Within r²SCAN, an O atom (bonded to 1 In, 2 Ga and 1 Zn; 2.93 Å from the defect) at an O vacancy holding one H (charge -1; as H on metal; the missing O was bonded to 3 In; nearest metals In at 1.9 Å, In at 1.9 Å, In at 2.0 Å, Zn at 2.9 Å and Ga at 3.5 Å) in a-InGaZnO4 model prepared by cooling at 3 K/ps (remark: such values missed their lab check; a learned potential made the glass; metals trap two of the electrons, and in HSE06 such forms are almost never as stable as charge +1; includes a lasting rearrangement of the glass) is found to have a ¹⁷O quadrupolar coupling constant C_Q of 3.39 MHz and a ηQ of 0.78.